crystal; symmetry; system; theory; remark; result
TiRuO4; P-421m; -; r2SCAN; -; "largest atomic moment 0.97 μB; magnetisation 0.00 T; lead of parallel spins over the best other order -146.5 meV per magnetic atom"
MgCu2Sb2 (magnesium copper antimonide); No. 115; -; r2SCAN+rVV10; -; magnetic moment 0.00 μB per atom
LaCo4Ni; P-6m2; -; r2SCAN; -; magnetic moment 1.09 μB per atom
Mo6Co5Si7 (molybdenum cobalt silicide); No. 40; (010) facet, no spin; r2SCAN; -; work function 4.35 eV
FeGaRh2O6 (iron gallium rhodium oxide); No. 187; -; r2SCAN+U; -; "shear modulus 91 GPa; Young's modulus 239 GPa"
Zn2InN (zinc indium nitride); No. 156; -; r2SCAN; -; "density 6.15 g/cm³; energy above competing phases 245 meV/atom; cohesive energy 2.34 eV/atom; states at Fermi level 0.44 per eV per atom"
Ru3O8 (ruthenium oxide); No. 14; -; r2SCAN; -; bulk modulus 142 GPa
NdPd4H4 (neodymium palladium hydride); No. 87; -; r2SCAN+rVV10; 4f moments left out; magnetic moment 0.00 μB per atom
F6Hg2OSi; No. 227; -; r2SCAN; -; formation energy -2.30 eV per atom
InAlNbTe5 (indium aluminum niobium telluride); No. 160; -; r2SCAN+rVV10; -; computed band gap 0.00 eV
CN4Ni2Zr; No. 25; -; r2SCAN+rVV10; -; "density 3.75 g/cm³; energy above competing phases 180 meV/atom; cohesive energy 5.75 eV/atom; states at Fermi level 0.33 per eV per atom"
Bi2PtO5 (bismuth platinum oxide); No. 1; no spin; r2SCAN+rVV10; -; "density 10.26 g/cm³; cohesive energy 4.29 eV/atom"
IrI2Br2; Immm; -; r2SCAN+rVV10; -; formation energy -0.16 eV per atom
La3Nb2Ge2; Cmmm; -; r2SCAN; the magnetic order is undecided; "largest atomic moment 0.21 μB; magnetisation 0.00 T; size of the spin polarisation at Fermi level 0.00 %; lead of parallel spins over the best other order -3 meV per magnetic atom"
BaThZr2ON4; P4/mmm; -; r2SCAN; -; computed band gap 0.66 eV
SrPtSe2 (strontium platinum selenide); No. 71; -; r2SCAN; -; magnetic moment 0.00 μB per atom